{"formula": "LiZnInP2", "sg": "P-4m2, No. 115", "xc": "r²SCAN", "formation enthalpy [eV per atom]": -0.50}
{"formula": "RbPbBr3", "sg": "Cmcm, No. 63", "xc": "r²SCAN+rVV10", "formation enthalpy [eV per atom]": -1.45}
{"formula": "Hf4Ni3Au", "sg": "Amm2", "xc": "r²SCAN", "formation enthalpy [eV per atom]": -0.49}
{"formula": "NdPtGe", "sg": "Pnma, No. 62", "xc": "GGA-PBE", "formation enthalpy [eV per atom]": -1.05}
{"formula": "NiVO4", "sg": "Cmcm, No. 63", "xc": "PBE+U", "formation enthalpy [eV per atom]": -1.69}
{"formula": "Rb2Mn3S4", "sg": "Ibam, No. 72", "xc": "r²SCAN", "formation enthalpy [eV per atom]": -1.31}
{"formula": "LaCr2SiN", "sg": "Cmcm, No. 63", "xc": "r²SCAN", "formation enthalpy [eV per atom]": -0.76}
{"formula": "AuScO2", "sg": "P63/mmc, No. 194", "xc": "GGA-PBEsol", "formation enthalpy [eV per atom]": -2.26}
{"formula": "SrLu2O4", "sg": "Fd-3m, No. 227", "xc": "r²SCANh", "formation enthalpy [eV per atom]": -3.61}
{"formula": "Ba3Ge2N2", "sg": "P21/m, No. 11", "xc": "GGA-PBE", "formation enthalpy [eV per atom]": -0.61}
{"formula": "BiMnTaO6", "sg": "P312, No. 149", "xc": "r²SCAN+U", "formation enthalpy [eV per atom]": -2.28}
{"formula": "SbO2", "sg": "P2/c, No. 13", "xc": "r²SCAN+D3", "formation enthalpy [eV per atom]": -1.41, "experiment": "Sb2O4 (cervantite, Pna21): formation enthalpy = -907.5 kJ/mol (298.15 K)"}
{"formula": "TlPb3Cl9", "sg": "Pm-3m, No. 221", "xc": "r²SCAN+rVV10", "formation enthalpy [eV per atom]": -1.17}
{"formula": "NaNi2TeO6", "sg": "Ama2, No. 40", "xc": "r²SCAN+rVV10", "formation enthalpy [eV per atom]": -1.30}
{"formula": "ZrCl3", "sg": "R-3c", "xc": "r²SCAN+D4", "formation enthalpy [eV per atom]": -2.01, "experiment": "ZrCl3 (phase not stated): formation enthalpy = -719.6 kJ/mol"}
{"formula": "antifluorite Li2S", "xc": "HSE", "formation enthalpy [eV per atom]": -1.46, "experiment": "formation enthalpy = -446.6 kJ/mol (298 K)"}